CaPdGa2Si [I4mm]
functional: DFT (PBEsol)
density: 5.721 g/cm³
mean distance to the nearest neighbour: 2.572 Å
lattice constant a: 4.081 Å
lattice constant c: 10.95 Å
mean distance from the Si site to its 5 nearest neighbours: 2.557 Å

Be2SSe [P-4m2]
functional: HSE06 hybrid DFT
lowest optical phonon at the zone centre (negative if imaginary): 193.8 cm⁻¹

Ni3Ge [P6_3/mmc], -1.2% uniaxial strain along [1-100]
functional: DFT (PBEsol)
lowest optical phonon at the zone centre (negative if imaginary): 55.35 cm⁻¹

CrC [Fm-3m], -1.6% biaxial strain in the (110) plane
functional: SOGGA
remark: without LO-TO splitting
highest zone-center phonon frequency: 560 cm-1